According to r²SCAN, an O atom (bonded to 3 Ga; to 3 Ga and 1 Zn without the defect; 2.03 Å from the defect) at an O vacancy (charge 0; the missing O was bonded to 3 Ga; nearest metals Ga at 1.5 Å, Ga at 1.7 Å, Ga at 2.4 Å, Ga at 3.1 Å and Ga at 3.4 Å) in amorphous Ga-Zn oxide (Ga:Zn = 5:1) (remark: not checked against measurements; a learned potential made the glass; with the core hole its sign may differ) has an initial-state chemical shift of the O 1s binding energy from its mean in the defect-free film of -0.08 eV and a change in the atom's initial-state O 1s binding energy on introducing the defect of 0.04 eV.